According to PBEsol ΔSCF on r2SCAN+rVV10 geometries, a surface Zn atom (bonded to 3 O, and to O of the adsorbate; 1.3 Å below the adsorbate-free surface's top heavy atom; Zn-O 1.96 to 2.00 Å, Zn-adsorbate O 1.93 Å) beside intact adsorbed acetic acid on hydroxylated wz-ZnO(0001) (5.6 μ-OH nm⁻²) (adsorbate coverage of 0.92 per nm²) (remark: the slab has an unscreened polarization field; the slab's own field lowers the top's lines by roughly 0.2 eV against the substrate's; its calibration, in a metal, may not carry over; at best metastable, as a reacted form is lower; a bond of the surface opens) has a Zn 2p3/2 BE (vs. E_vac of the adsorbate-free surface, one-point calibration to experiment) of 1023.91 eV.
According to PBEsol ΔSCF on r2SCAN+rVV10 geometries, a Zn atom (in HOZn; bonded to O, and to 3 O of the surface) of the adsorbed product of the step O-ZnEt* + H2O → O-Zn(OH)* + C2H6 (earlier: ZnEt2 binds at O-H and loses Et as C2H6) on amorphous InGaZnO4 with 6.9 OH groups/nm² (adsorbate coverage of 0.86 per nm²) (remark: its lab check passed, but had no case like this; one small patch, and a learned potential made the glass; the surface is metastable, as it has a lower form; its calibration, in a metal, may not carry over; the product may have lower forms) has a Zn 2p3/2 BE (vs. E_vac of the adsorbate-free surface, one-point calibration to experiment) of 1026.70 eV.